DFT results

Crystal & Functional & Remark & Segregation energy relative to the most stable site in bulk Cu (negative = favourable) [eV] \\
\hline
O diffusion along the Σ27 (115)[1-10] symmetric tilt grain boundary in fcc Cu & r²SCAN & this method missed its lab check & -0.79 \\